Crystal, Space group, Case, Theory, Remark, Result, experiment
InBiSb2S3Te3, Pm, -, rev-vdW-DF2, -, ΔEf -0.28 eV atom⁻¹, -
Zn4HgS2Te3, R3m, -, PBEsol, -, volume 25.5 A^3/atom, -
Sn2CuPd2Au, P3m1, -, LDA, -, DOS near EF (about ±0.2 eV) 0.352 states/eV per atom, -
GaCuCl4, I-4, -, HSE06, -, ΔEf -1.07 eV atom⁻¹, -
YbBr2, P-3m1, -, TM, 4f levels left out, calculated minimum vertical band gap 4.706 eV, -
Zr2Hf2Se7Te, Cm, under uniaxial strain of -1% in the [001] direction, HSE12s, -, calculated band gap Eg 0.32 eV, -
SnHgAg2S2Se2, Fmm2, -, r2SCAN, -, onset of the high-absorption region (α ≥ 10/μm) 1.559 eV; reflectivity at 589 nm 25.21 %; refractive index at 589 nm 2.781; refractive index at 193 nm 2.104; k at 193 nm 1.671, -
Sn3PdNi3, Cm, -, PBEsol, -, ΔEf -0.24 eV atom⁻¹, -
In9Ir2Ba, P6/mmm, -, r2SCAN, -, DOS near EF (about ±0.4 eV) 0.208 states/eV per atom, -
Cd2ZnC10N4O8H14Cl4, P-1, -, PBEsol, -, ΔEf -0.67 eV atom⁻¹, -
YCaB2Se6, R-3, -, PBEsol, -, volume 25.6 A^3/atom, -
Sc2S3, Fddd, -, r²SCAN+D3(BJ), doubtful, electron band mass 0.46 mₑ, -
In2CoSiO6, R3, -, r2SCAN, -, crystal density 6.493 g/cc; ⟨dNN⟩ 1.892 Å; unit-cell parameter a 5.192 Å; c-axis lattice parameter 13.56 Å; mean bond length between the Si site and its 6 nearest neighbours 1.817 Å, -
ZnCu2Sc3, P4/mmm, -, PBEsol, -, lowest zone-centre optic mode frequency (negative when imaginary) 104.0 cm^-1, -
Ta2O5, Pmmn, under uniaxial strain of +1% in the [100] direction, HSE06, -, calculated band gap Eg 3.53 eV, unstrained Ta2O5 (phase not stated): band gap 4.2 eV (300 K)
Al4Nb2Lu, I4/mmm, -, PBEsol, -, crystal density 6.228 g/cc; ⟨dNN⟩ 2.707 Å; unit-cell parameter a 6.798 Å; c-axis lattice parameter 5.409 Å; mean bond length between the Lu site and its 20 nearest neighbours 3.366 Å, -
Hf3S5Te, P3m1, +4.5% shear strain between [11-20] and [0001], LDA, -, DOS near EF (about ±0.2 eV) 0.200 states/eV per atom, -
InSbSe2, P4/mmm, -, r2SCAN, -, ΔEf -0.29 eV atom⁻¹, -
Ca2Al2O5, Ima2, at 2 GPa, HSE06, -, calculated band gap Eg 5.37 eV, -
WSTe, P2/m, -, rVV10, -, bulk modulus K 47 GPa, -
C18H8N4Se2, C2/m, pressure: 1 GPa, PBEsol+D3(BJ), -, DOS near EF (about ±0.4 eV) 0.179 states/eV per atom, -
GeBi2Te4, R-3m, under uniaxial strain of -1.2% in the [11-20] direction, r²SCAN+rVV10, -, average Poisson strain 0.381 %, -
Cu3Au4, Immm, -, EAM (force field), doubtful: it relaxed to a cell whose proportions differ from the given one's by over 8%, "G_VRH 34.56 GPa; VRH-averaged elastic modulus E 95.74 GPa; VRH Poisson's ratio 0.385; speed of sound (longitudinal, polycrystalline) 3.440 km s⁻¹; polycrystalline transverse sound velocity 1.487 km s⁻¹; elastic Debye temperature θD 203.5 K", -
HfS, P63/mmc, -, HSE06, -, elastic Debye temperature θD 423.4 K, -
Hg8SeTe7, R3m, -, PBEsol+D3, doubtful: it includes the strain energy of another functional's geometry, ΔEf -0.04 eV atom⁻¹, -
MnOs6Ga, P-6m2, on the lattice of MnNi6Ga, r²SCAN+rVV10, -, calculated band gap Eg 0.00 eV, -
Pb2BeMgP4, I-4, -, HSE06, -, electron band mass 0.22 mₑ, -
ordered Si0.5Sn0.5, I-4, (001) plane strained biaxially by -1.6%, BEEF-vdW, -, calculated band gap Eg 0.42 eV, -
Zr2Si, I4/mcm, under uniaxial strain of +0.75% in the [001] direction, LDA, -, DOS near EF (about ±0.2 eV) 0.573 states/eV per atom, -
Pt3Ti2, Cmcm, -, MEAM (force field), -, bulk modulus K 224 GPa, -
CrCoLi2O4, C2/m, under uniaxial strain of +0.5% in the [001] direction, WC, -, largest single-site spin moment (m_max) 2.477 μ_B, -
C6H8FNS2, P41, -, r²SCAN+D3(BJ), doubtful, harmonic mean of the directional hole effective masses 3.698 mₑ, -